First-principles data

Formula	System	Method	Remark	Result
BH2* on B-precovered Mo(110), 23.2 B nm⁻²	simulation cell of 1.12 nm² in the surface plane	RPBE//rev-vdW-DF2	the same calculation in rev-vdW-DF2 missed its lab check on clean surfaces; an adsorbed state may be short-lived	formation energy (reference species: BH3(g), H2(g)) -1.31 eV; ΔΔE_ads vs. clean surface (positive = weaker binding) 0.75 eV
RhO(hfac) on Rh(211)	hfac: hexafluoroacetylacetonate	optB88-vdW//rev-vdW-DF2	the same calculation in rev-vdW-DF2 missed its lab check	formation energy relative to Rh(s), H2O(g), CH4(g), HF(g) and H2(g) 8.07 eV
CH2 adsorbed on Si-terminated tetragonal WSi2(112)	-	optB88-vdW//rev-vdW-DF2	the same calculation in rev-vdW-DF2 missed its lab check; the surface itself rearranges	formation energy (reference species: CH4(g), H2(g)) 0.54 eV
C2H5 adsorbed on Co/Si-terminated CoSi(100) precovered with 15.4 Si per nm²	1.17 nm² cell	optB88-vdW//rev-vdW-DF2	the same calculation in rev-vdW-DF2 missed its lab check on clean surfaces; the surface itself rearranges; the layer rearranges into a higher form than its reference, and a lower one may exist	formation energy (reference species: CH4(g), H2(g)) 0.26 eV; ΔΔE_ads vs. clean surface (positive = weaker binding) -0.49 eV
CCHCHC(C)C on Ru(0001)	-	optB88-vdW//rev-vdW-DF2	the same calculation in rev-vdW-DF2 missed its lab check	formation energy (reference species: CH4(g), H2(g)) 6.66 eV
(O2)_i in amorphous In–Ga–Zn–O (In:Ga:Zn = 10:1:1)	adjacent to a void, where the 0 charge state is a spin-triplet O2 molecule with one O coordinated to no cation and the other to In at 2.43 Å, Fermi energy at the conduction band edge, with respect to gaseous O2	r²SCAN	a learned potential made the glass; not checked against measurements, and a related check on crystals missed; without dispersion; one site in one model	energy of formation for charge state 0 1.07 eV; energy of formation for charge state -1 0.84 eV; energy of formation for charge state -2 0.93 eV
CH* on F-precovered Ir(111), 9.7 F nm⁻²	simulation cell of 1.03 nm² in the surface plane	optB88-vdW//rev-vdW-DF2	the same calculation in rev-vdW-DF2 missed its lab check on clean surfaces	formation energy (reference species: CH4(g), H2(g)) 0.61 eV; ΔΔE_ads vs. clean surface (positive = weaker binding) 0.13 eV
O2 interstitial in amorphous InGaZnO4 with a low mass density of 5.53 g cm⁻³	site next to a void, relaxing at q = 0 to triplet O2 with no O–metal bonds, Fermi level at the CBM, referenced to gas-phase O2	r²SCAN	a learned potential made the glass; not checked against measurements, and a related check on crystals missed; without dispersion; one site in one model	energy of formation for charge state 0 -0.08 eV; energy of formation for charge state -1 -0.10 eV; energy of formation for charge state -2 0.12 eV
N2 interstitial in amorphous Ga-Zn oxide with a cation ratio of Ga:Zn = 1:2	site next to a void, relaxing at q = 0 to an N2 molecule with one N–Zn bond of 2.50 Å and no metal bond on the other N, Fermi level at the CBM, referenced to gas-phase N2	HSE06 (relaxed in HSE06)	a learned potential made the glass; not checked against measurements; without dispersion; one site in one model	energy of formation for charge state 0 0.43 eV
substitutional N at the O site in amorphous In2O3	O site originally coordinated by three In at 2.02, 2.10 and 2.16 Å, Fermi level at the CBM, relative to ½N2 and ½O2	DD-PBE0	a learned potential made the glass; not checked against measurements, and a related check on crystals missed; a single hole may be bound too weakly; one site in one model	energy of formation for charge state 0 4.56 eV
SiF2I on the silicon-terminated PtSi(011) surface, Miller index referred to axes b < a < c	-	rev-vdW-DF2	this method missed its lab check	E_f (vs. HF(g), SiH4(g), HI(g), H2(g)) -4.16 eV
an O vacancy near the interface of SiO2 on the polar faces of GaN	5.9 Å into the amorphous SiO2 from interface 2, the N face, (000-1), of GaN against SiO2, at a site bonded to 2 Si, Fermi level at the VBM of GaN, against O2 molecules	HSE06	one site in one model; not checked against measurements	formation energy for a defect charge of 0 5.70 eV